An O atom (neighbours Zn at 1.97 Å (which has 4 O), Zn at 1.97 Å (4 O), Ga at 2.00 Å (5 O), Zn at 2.08 Å (4 O); 2.56 Å from the defect) at an O vacancy (charge +2; the missing O was bonded to 4 Zn; nearest metals Zn at 1.9 Å, Zn at 2.2 Å, Zn at 2.4 Å, Zn at 2.7 Å and Zn at 2.9 Å) in amorphous In-Ga-Zn oxide (In:Ga:Zn = 1:1:2) (1 eV broadening, energy scale calibrated to ZnO's measured peak) was studied in r2SCAN with half a core hole (remark: such values missed their lab check; a learned potential made the glass), where its E_onset (O K-edge, σ = 0.25 Mb) equals 531.82 eV, its spectral centroid Ec of the oxygen K-edge absorption in the range 528 to 548 eV equals 538.82 eV, its energy of the 1st of 2 peaks in the oxygen K-edge X-ray absorption spectrum equals 535.4 eV and its O K-edge absorption peak energy (2nd of 2 peaks) equals 538.1 eV.
An O atom (neighbours In at 2.05 Å (which has 4 O), In at 2.08 Å (5 O), In at 2.13 Å (6 O)) in underdense amorphous InGaZnO4 of density 5.24 g/cm³ (defect-free, quenched sample 8, 1 eV broadening, energy scale calibrated to ZnO's measured peak) was studied in r2SCAN with a full core hole (remark: such values missed their lab check; a learned potential made the glass), where its E_onset (O K-edge, σ = 0.25 Mb) equals 531.46 eV, its spectral centroid Ec of the oxygen K-edge absorption in the range 528 to 548 eV equals 538.01 eV, its energy of the 1st of 2 peaks in the oxygen K-edge X-ray absorption spectrum equals 533.1 eV and its O K-edge absorption peak energy (2nd of 2 peaks) equals 537.5 eV.
Within r2SCAN with half a core hole, an O atom (neighbours Zn at 1.91 Å (which has 4 O), In at 2.00 Å (4 O), In at 2.02 Å (5 O)) in amorphous indium gallium zinc oxide with an atomic ratio of In:Ga:Zn = 5:1:3 (defect-free, quenched sample 5, 1 eV broadening, energy scale calibrated to ZnO's measured peak) (remark: such values missed their lab check; a learned potential made the glass) is found to have an E_onset (O K-edge, σ = 0.25 Mb) of 531.39 eV, a spectral centroid Ec of the oxygen K-edge absorption in the range 528 to 548 eV of 538.73 eV, an energy of the 1st of 3 peaks in the oxygen K-edge X-ray absorption spectrum of 533.3 eV, an O K-edge absorption peak energy (2nd of 3 peaks) of 537.1 eV and an O K-edge absorption peak energy (3rd of 3 peaks) of 545.9 eV.
An O atom (neighbours Ga at 1.87 Å (which has 4 O), Ga at 1.93 Å (4 O), Ga at 1.94 Å (5 O); 2.69 Å from the defect) at an O vacancy (charge +2; the missing O was bonded to 1 In, 2 Ga and 1 Zn; nearest metals Zn at 2.2 Å, Ga at 2.3 Å, Ga at 2.3 Å, In at 2.5 Å and Ga at 3.3 Å) in amorphous In-Ga-Zn oxide (In:Ga:Zn = 2:3:1) (1 eV broadening, energy scale calibrated to ZnO's measured peak) was studied in r2SCAN with a full core hole (remark: such values missed their lab check; a learned potential made the glass; includes a lasting rearrangement of the glass), where its E_onset (O K-edge, σ = 0.25 Mb) equals 532.74 eV, its spectral centroid Ec of the oxygen K-edge absorption in the range 528 to 548 eV equals 538.85 eV, its energy of the 1st of 2 peaks in the oxygen K-edge X-ray absorption spectrum equals 535.2 eV and its O K-edge absorption peak energy (2nd of 2 peaks) equals 538.8 eV.
Within r2SCAN with half a core hole, the mean spectrum of 8 random O atoms in amorphous indium gallium zinc oxide with an atomic ratio of In:Ga:Zn = 1:4:1 (defect-free, quenched sample 4, 1 eV broadening, energy scale calibrated to ZnO's measured peak) (remark: such values missed their lab check; a learned potential made the glass) is found to have an E_onset (O K-edge, σ = 0.25 Mb) of 532.18 eV, a spectral centroid Ec of the oxygen K-edge absorption in the range 528 to 548 eV of 539.12 eV, an energy of the 1st of 2 peaks in the oxygen K-edge X-ray absorption spectrum of 535.2 eV and an O K-edge absorption peak energy (2nd of 2 peaks) of 537.9 eV.
Within r2SCAN with half a core hole, an O atom (neighbours Ga at 1.94 Å (which has 5 O), Zn at 2.09 Å (4 O), In at 2.23 Å (6 O), In at 2.38 Å (6 O)) in amorphous indium gallium zinc oxide with an atomic ratio of In:Ga:Zn = 1:2:1 (defect-free, quenched sample 7, 1 eV broadening, energy scale calibrated to ZnO's measured peak) (remark: such values missed their lab check; a learned potential made the glass) is found to have an E_onset (O K-edge, σ = 0.25 Mb) of 531.57 eV, a spectral centroid Ec of the oxygen K-edge absorption in the range 528 to 548 eV of 538.74 eV, an energy of the 1st of 3 peaks in the oxygen K-edge X-ray absorption spectrum of 533.9 eV, an O K-edge absorption peak energy (2nd of 3 peaks) of 537.8 eV and an O K-edge absorption peak energy (3rd of 3 peaks) of 540.2 eV.
An O atom (neighbours In at 2.12 Å (which has 6 O), In at 2.18 Å (6 O), Zn at 2.20 Å (5 O), In at 2.28 Å (5 O)) in amorphous In-Zn oxide (In:Zn = 1:2) (defect-free, quenched sample 6, 1 eV broadening, energy scale calibrated to ZnO's measured peak) was studied in LAK with a full core hole on r2SCAN geometries (remark: such values missed their lab check; a learned potential made the glass), where its E_onset (O K-edge, σ = 0.25 Mb) equals 531.21 eV, its spectral centroid Ec of the oxygen K-edge absorption in the range 528 to 548 eV equals 538.39 eV, its energy of the 1st of 4 peaks in the oxygen K-edge X-ray absorption spectrum equals 532.7 eV, its O K-edge absorption peak energy (2nd of 4 peaks) equals 535.9 eV, its O K-edge absorption peak energy (3rd of 4 peaks) equals 540.6 eV and its O K-edge NEXAFS peak position (4th of 4) equals 545.9 eV.
The O atom (of those within 4 Å) whose 1s level changes most at an O vacancy (charge +2) in non-crystalline In-Ga oxide of metal composition In:Ga = 1:1 was studied in LAK with a full core hole on r2SCAN geometries (remark: such values missed their lab check; a learned potential made the glass; some sites aren't minima in HSE06; some sites include a lasting rearrangement of the glass), where its O K-edge XAS onset energy averaged over the 3 sites coordinated by 3 In (at a cross section of 0.25 Mb, broadened by 1 eV, aligned to the experimental ZnO peak) equals 531.07 eV, its mean O K-edge absorption threshold energy over the 9 sites coordinated to 3 In and 1 Ga (defined at 0.25 Mb, 1 eV broadening, energy axis calibrated on the measured ZnO peak) equals 531.76 eV, its O K-edge XAS onset energy averaged over the 3 sites coordinated by 4 In (at a cross section of 0.25 Mb, broadened by 1 eV, aligned to the experimental ZnO peak) equals 531.50 eV, its mean O K-edge absorption threshold energy over the 9 sites coordinated to 1 In and 2 Ga (defined at 0.25 Mb, 1 eV broadening, energy axis calibrated on the measured ZnO peak) equals 532.25 eV, its centroid of the O K-edge X-ray absorption spectrum between 528 and 548 eV, broadened by 1 eV, aligned to the experimental peak of ZnO and averaged over 38 sites equals 538.43 eV and its O K-edge absorption centroid (528–548 eV, 1 eV broadening, calibrated to the measured ZnO peak, minimum over 38 sites) equals 537.85 eV.
An O atom (neighbours Ga at 1.93 Å (which has 4 O), In at 2.20 Å (5 O), In at 2.37 Å (5 O), In at 2.42 Å (6 O); 3.18 Å from the defect) at an O vacancy (charge 0; the missing O was bonded to 2 In and 2 Ga; nearest metals Ga at 1.7 Å, In at 2.3 Å, Ga at 2.4 Å, In at 2.5 Å and Ga at 3.5 Å) in non-crystalline In-Ga oxide of metal composition In:Ga = 3:1 (1 eV broadening, energy scale calibrated to ZnO's measured peak) was studied in r2SCAN with a full core hole (remark: such values missed their lab check; a learned potential made the glass; the structure isn't a minimum in HSE06; it may ionize in a larger cell), where its E_onset (O K-edge, σ = 0.25 Mb) equals 531.83 eV, its spectral centroid Ec of the oxygen K-edge absorption in the range 528 to 548 eV equals 537.93 eV, its energy of the 1st of 2 peaks in the oxygen K-edge X-ray absorption spectrum equals 533.2 eV and its O K-edge absorption peak energy (2nd of 2 peaks) equals 539.0 eV.
An O atom (neighbours Ga at 1.85 Å (which has 4 O), Zn at 2.00 Å (3 O), In at 2.05 Å (5 O), Zn at 2.42 Å (6 O); 2.78 Å from the defect) at an O vacancy (charge 0; the missing O was bonded to 1 In and 2 Zn; nearest metals Zn at 1.7 Å, Zn at 1.8 Å, In at 1.8 Å, In at 3.2 Å and Ga at 3.5 Å) in amorphous In-Ga-Zn oxide (In:Ga:Zn = 3:1:2) (1 eV broadening, energy scale calibrated to ZnO's measured peak) was studied in LAK with a full core hole on r2SCAN geometries (remark: such values missed their lab check; a learned potential made the glass), where its E_onset (O K-edge, σ = 0.25 Mb) equals 531.99 eV, its spectral centroid Ec of the oxygen K-edge absorption in the range 528 to 548 eV equals 538.54 eV, its energy of the 1st of 5 peaks in the oxygen K-edge X-ray absorption spectrum equals 533.7 eV, its O K-edge absorption peak energy (2nd of 5 peaks) equals 535.2 eV, its O K-edge absorption peak energy (3rd of 5 peaks) equals 538.3 eV and its O K-edge NEXAFS peak position (4th of 5) equals 541.1 eV.
An O atom (neighbours Ga at 1.87 Å (which has 4 O), Zn at 1.99 Å (4 O), Zn at 2.02 Å (4 O), Zn at 2.26 Å (3 O); 3.45 Å from the defect) at an O vacancy (charge 0; the missing O was bonded to 4 Zn; nearest metals Zn at 1.6 Å, Zn at 1.8 Å, Zn at 1.8 Å, Zn at 2.9 Å and Zn at 3.1 Å) in amorphous indium gallium zinc oxide with an atomic ratio of In:Ga:Zn = 1:3:6 (1 eV broadening, energy scale calibrated to ZnO's measured peak) was studied in LAK with a full core hole on r2SCAN geometries (remark: such values missed their lab check; a learned potential made the glass), where its E_onset (O K-edge, σ = 0.25 Mb) equals 532.12 eV, its spectral centroid Ec of the oxygen K-edge absorption in the range 528 to 548 eV equals 538.40 eV and its O K-edge XAS peak position (only peak) equals 536.5 eV.
An O atom (neighbours Zn at 1.97 Å (which has 4 O), In at 2.10 Å (6 O), In at 2.11 Å (6 O), In at 2.39 Å (6 O)) in amorphous indium gallium zinc oxide with an atomic ratio of In:Ga:Zn = 4:1:1 (defect-free, quenched sample 7, rearranged to a lower form, 1 eV broadening, energy scale calibrated to ZnO's measured peak) was studied in r2SCAN with half a core hole (remark: such values missed their lab check; a learned potential made the glass), where its E_onset (O K-edge, σ = 0.25 Mb) equals 531.37 eV, its spectral centroid Ec of the oxygen K-edge absorption in the range 528 to 548 eV equals 538.71 eV, its energy of the 1st of 2 peaks in the oxygen K-edge X-ray absorption spectrum equals 533.1 eV and its O K-edge absorption peak energy (2nd of 2 peaks) equals 541.2 eV.
An O atom (neighbours Ga at 1.86 Å (which has 4 O), Zn at 1.99 Å (4 O), In at 2.12 Å (6 O), Zn at 2.13 Å (4 O)) in amorphous indium gallium zinc oxide with an atomic ratio of In:Ga:Zn = 4:2:3 (defect-free, quenched sample 6, 1 eV broadening, energy scale calibrated to ZnO's measured peak) was studied in LAK with a full core hole on r2SCAN geometries (remark: such values missed their lab check; a learned potential made the glass), where its E_onset (O K-edge, σ = 0.25 Mb) equals 532.57 eV, its spectral centroid Ec of the oxygen K-edge absorption in the range 528 to 548 eV equals 538.30 eV, its energy of the 1st of 3 peaks in the oxygen K-edge X-ray absorption spectrum equals 535.9 eV, its O K-edge absorption peak energy (2nd of 3 peaks) equals 537.7 eV and its O K-edge absorption peak energy (3rd of 3 peaks) equals 543.2 eV.
Within r2SCAN with a full core hole, an O atom (neighbours Ga at 1.88 Å (which has 4 O), In at 2.13 Å (6 O), In at 2.26 Å (6 O)) in amorphous indium gallium zinc oxide with an atomic ratio of In:Ga:Zn = 3:2:1 (defect-free, quenched sample 5, 1 eV broadening, energy scale calibrated to ZnO's measured peak) (remark: such values missed their lab check; a learned potential made the glass) is found to have an E_onset (O K-edge, σ = 0.25 Mb) of 531.87 eV, a spectral centroid Ec of the oxygen K-edge absorption in the range 528 to 548 eV of 537.95 eV and an O K-edge XAS peak position (only peak) of 534.1 eV.
An O atom (neighbours In at 2.10 Å (which has 5 O), In at 2.12 Å (5 O), In at 2.33 Å (6 O), Zn at 2.46 Å (5 O)) in amorphous In-Zn oxide (In:Zn = 5:1) (defect-free, quenched sample 2, 1 eV broadening, energy scale calibrated to ZnO's measured peak) was studied in r2SCAN with half a core hole (remark: such values missed their lab check; a learned potential made the glass), where its E_onset (O K-edge, σ = 0.25 Mb) equals 531.14 eV, its spectral centroid Ec of the oxygen K-edge absorption in the range 528 to 548 eV equals 537.95 eV, its energy of the 1st of 3 peaks in the oxygen K-edge X-ray absorption spectrum equals 533.8 eV, its O K-edge absorption peak energy (2nd of 3 peaks) equals 536.3 eV and its O K-edge absorption peak energy (3rd of 3 peaks) equals 544.0 eV.
An O atom (neighbours Ga at 1.81 Å (which has 4 O), Zn at 1.93 Å (4 O), Zn at 2.01 Å (4 O)) in non-crystalline Ga-Zn oxide of metal composition Ga:Zn = 2:1 (defect-free, quenched sample 4, 1 eV broadening, energy scale calibrated to ZnO's measured peak) was studied in r2SCAN with a full core hole (remark: such values missed their lab check; a learned potential made the glass), where its E_onset (O K-edge, σ = 0.25 Mb) equals 532.11 eV, its spectral centroid Ec of the oxygen K-edge absorption in the range 528 to 548 eV equals 538.50 eV, its energy of the 1st of 2 peaks in the oxygen K-edge X-ray absorption spectrum equals 533.7 eV and its O K-edge absorption peak energy (2nd of 2 peaks) equals 537.7 eV.